Simulation summary

- AlTi3 (Pm-3n), Ga at the Al position, 1 in 8: r2SCAN meta-GGA lattice parameter a 5.103 Å, avg. dopant–NN distance (12 neighbors) 2.842 Å, change in cell volume per atom -0.408 %
- Co3CuS8 (R-3), Mn substituting for Co, 1 in 6: DFT (PBEsol) lattice parameter a 7.720 Å, cell parameter along the c axis 9.445 Å, avg. dopant–NN distance (6 neighbors) 2.231 Å, change in cell volume per atom -0.373 %
- CdAuCsSe2 (C2/m): r2SCAN meta-GGA lattice parameter a 6.767 Å, b lattice parameter 14.40 Å, cell parameter along the c axis 6.455 Å
- ordered Mo0.5W0.5Pt2 (C2/m): r2SCAN meta-GGA lattice parameter a 4.831 Å, b lattice parameter 8.311 Å, cell parameter along the c axis 2.768 Å, volumetric mass density 19.32 g/cm3, average distance from each atom to its closest neighbor 2.731 Å, average distance between W and its 12 nearest neighbours 2.775 Å
- MgCaSrAsSb (Cmc21): HSE06 hybrid DFT lattice parameter a 4.502 Å, b lattice parameter 17.15 Å, cell parameter along the c axis 7.677 Å, volumetric mass density 3.908 g/cm3, average distance from each atom to its closest neighbor 2.865 Å, min. internuclear distance 2.655 Å
- Ga2Co2Y (I4/mmm): DFT (PBEsol) lattice parameter a 4.000 Å, cell parameter along the c axis 9.729 Å, volumetric mass density 7.386 g/cm3, average distance from each atom to its closest neighbor 2.471 Å, min. internuclear distance 2.314 Å
- VTaNa2Se4 (P-6m2), I at the Se position (3-fold site), 1 in 16: r2SCAN meta-GGA lattice parameter a 3.601 Å, cell parameter along the c axis 14.75 Å, avg. dopant–NN distance (3 neighbors) 2.908 Å, change in cell volume per atom 5.442 %
- rocksalt SnSe, Si at the Se position, 1 in 16: r2SCAN meta-GGA lattice parameter a 5.979 Å, avg. dopant–NN distance (6 neighbors) 2.829 Å, change in cell volume per atom -2.142 %
- Ta3Zr2Ge4 (P21/c), Nb at the Ta position (14-fold site), 1 in 12: r2SCAN meta-GGA lattice parameter a 6.980 Å, b lattice parameter 6.968 Å, cell parameter along the c axis 6.855 Å, avg. dopant–NN distance (14 neighbors) 2.983 Å, change in cell volume per atom 0.099 %
- Ga2AuRh4Mn (P4/mmm): DFT (PBEsol) lattice parameter a 3.997 Å, cell parameter along the c axis 6.922 Å
- ordered Zr0.25Ti0.75Ge0.75Si1.25 (P2), In at the Ge position (next to 2 Ge, 3 Si, 3 Ti and 2 Zr), 1 in 9: r2SCAN meta-GGA lattice parameter a 4.963 Å, b lattice parameter 8.559 Å, cell parameter along the c axis 5.049 Å, avg. dopant–NN distance (10 neighbors) 2.842 Å, change in cell volume per atom 1.545 %
- FeCo5 (P-62m): DFT (PBEsol) lattice parameter a 4.261 Å, cell parameter along the c axis 4.009 Å, volumetric mass density 9.232 g/cm3, average distance from each atom to its closest neighbor 2.452 Å, min. internuclear distance 2.449 Å
- SnK2Se3 (P-1): HSE06 hybrid DFT lattice parameter a 6.977 Å, b lattice parameter 7.738 Å, cell parameter along the c axis 8.779 Å
- NbS (P3m1), Cr at the Nb position, 1 in 18: r2SCAN meta-GGA lattice parameter a 3.301 Å, cell parameter along the c axis 3.312 Å, avg. dopant–NN distance (6 neighbors) 2.518 Å, change in cell volume per atom 0.026 %
- NiO (R-3m), Hf substituting for Ni, 1 in 14: DFT (PBEsol) lattice parameter a 2.955 Å, cell parameter along the c axis 7.187 Å, avg. dopant–NN distance (6 neighbors) 2.108 Å, change in cell volume per atom 3.674 %
- MnNb2Ta2 (I4/mmm): r2SCAN meta-GGA lattice parameter a 3.168 Å, cell parameter along the c axis 16.37 Å